DFT results

With r2SCAN+rVV10 with HSE06 band edges, we obtain for the H interstitial in Nb$_{2}$OF$_{8}$ (#13) a ZPL energy for hole capture by the 0 charge state of 4.20 eV, an E$_{rel}$ (h⁺ capture at q = 0) of 1.14 eV, a mean phonon energy of the q → q + 1 hole-capture transition with q = 0 of 79 meV, a classical barrier ΔE$_{b}$ for non-radiative hole capture in the 0 charge state of 2.04 eV, an emission maximum assuming radiative hole capture by a center of charge 0 of 3.06 eV and a PL band width W(300 K) for hole capture by the 0 state of 0.74 eV.
With DFT-HSE06, we obtain for a (100) slab of MnCs$_{2}$Br$_{4}$ (#62) (terminated by Cs over 2 Br, Br, Mn and Cs, from the bulk band edges) an ionization energy of 6.54 eV.
Calculations on a (110) slab of skutterudite Pt$_{4}$BaGe$_{12}$ (terminated by a half layer of Ge over 2 Ge) with DFT-r2SCAN yield a mean surface energy γ of 0.99 J/m2 and a mean tensile surface stress averaged over in-plane directions of -0.3 N/m.
Calculations on a (010) slab of Y$_{2}$SiO$_{4}$S (#57) (terminated by Y over 2 O, from the bulk band edges) with DFT-r2SCAN yield an EA of 1.48 eV.